Compound; Space group; Case; Functional; Remark; γ_surf [J/m2]; expt.
CsCl-type CoTi(110) slab; -; 10.5 Å thick layer; CHGNet 0.3.0 (machine-learned potential); -; 1.19; -
ordered Sn₀.₅Si₀.₅O₂(110) slab; C222₁, No. 20; 10.5 Å thick layer; revPBE+D3(BJ); doubtful: it includes the strain energy of another functional's geometry; 0.58; -
LaFeSi(100) slab; P4/nmm, No. 129; 12.1 Å thick layer; PW91; doubtful: it includes the strain energy of another functional's geometry; 1.45; -
Cs₂SnBr₂I₄(110) slab; Imm2, No. 44; 20.6 Å thick layer; MACE-MPA-0 (machine-learned potential); -; 0.03; -
zinc-blende InAs; F-43m; (110) surface, 17.2 Å film; LAK; doubtful: it includes the strain energy of another functional's geometry; 0.58; surface energy 0.43 J/m² (single crystal, (110) face, indentation)
Ti2ZrCN2; P3m1; (11-20) surface, 9.3 Å film; LDA; doubtful: it includes the strain energy of another functional's geometry; 3.39; -
MoPt2-type VPt₂(001) slab; -; 12.6 Å thick layer; MEAM (force field); -; 2.91; -
zinc-blende CdSe; F-43m; (110) surface, 8.6 Å film; SevenNet-l3i5 (machine-learned potential); -; 0.27; -
Nb₂SC MAX phase(11-20) slab; -; 8.2 Å thick layer; PBEsol; -; 2.21; -
Zr₂NbN₃(10-10) slab; P-3m1, No. 164; 8.3 Å thick layer; optB88-vdW; doubtful: it includes the strain energy of another functional's geometry; 2.76; -
Cu3Au-type PdAu₃(111) slab; -; 4.7 Å thick layer; PET-OMAD-S (machine-learned potential); -; 1.15; -
wurtzite InN; P63mc; (10-10) surface, 6.1 Å film; r2SCAN; -; 1.34; -
Li₂HCl(11-20) slab; R-3m, No. 166; 8.3 Å thick layer; r2SCAN; -; 0.34; -
ZnSiSb2; R3m; (11-20) surface, 6.4 Å film; PET-OMat-S (machine-learned potential); -; 0.34; -
ordered Sn₀.₅Si₀.₅C(11-20) slab; P6₃mc, No. 186; 6.7 Å thick layer; RPBE; doubtful: it includes the strain energy of another functional's geometry; 1.62; -
rock-salt SnTe; Fm-3m; (001) surface, 6.3 Å film; rSCAN; doubtful: it includes the strain energy of another functional's geometry; 0.14; -
ordered Hf₀.₅Ti₀.₅GeSi(110) slab; F222, No. 22; 10.7 Å thick layer; r2SCAN; -; 1.90; -
ZrCuSiAs(100) slab; P4/nmm, No. 129; 5.5 Å thick layer; WC; doubtful: it includes the strain energy of another functional's geometry; 2.00; -
layered perovskite K₂MnF₄(001) slab; -; 6.6 Å thick layer; LDA; doubtful: it includes the strain energy of another functional's geometry; 0.33; -
ε-Cu₃Sn(001) slab; Pmmn, No. 59; 9.6 Å thick layer; PBEsol; -; 0.98; -
Th₂Al(101) slab; I4/mcm, No. 140; 11.2 Å thick layer; MACE-MPA-0 (machine-learned potential); -; 1.12; -
CoPtSi₂(010) slab; Pmc2₁, No. 26; 11.8 Å thick layer; PBE; doubtful: it includes the strain energy of another functional's geometry; 2.13; -
SrCoNiAs₂(100) slab; I-4m2, No. 119; 6.0 Å thick layer; SevenNet-l3i5 (machine-learned potential); -; 0.69; -
SnS₂(001) slab; Fd-3m, No. 227; 10.6 Å thick layer; PET-MAD-S 1.6 (machine-learned potential); -; 0.42; -
BaSn(001) slab; Cmcm, No. 63; 4.7 Å thick layer; PBE; -; 0.49; -
ZrTi2N3; Immm; (001) surface, 13.8 Å film; LDA; doubtful: it includes the strain energy of another functional's geometry; 3.22; -
LaAlO₃(100) slab; I4/mcm, No. 140; 5.4 Å thick layer; PET-OMat-S+D3(BJ) (machine-learned potential); -; 1.49; -
fluorite CdF2; Fm-3m; (111) surface, 12.7 Å film; r2SCAN; -; 0.48; -
Nb₂Mo₃(100) slab; C2/m, No. 12; 6.5 Å thick layer; PBE; -; 3.01; -
Cs2GeCS; P-6m2; (11-20) surface, 5.3 Å film; PBE+D3(BJ); doubtful: it includes the strain energy of another functional's geometry; -0.42; -
Pb₃SSe₂(001) slab; Immm, No. 71; 6.5 Å thick layer; PET-OMAD-S (machine-learned potential); -; 0.59; -
ordered AlP₀.₅As₀.₅(11-20) slab; R3m, No. 160; 7.9 Å thick layer; LDA; doubtful: it includes the strain energy of another functional's geometry; 0.95; -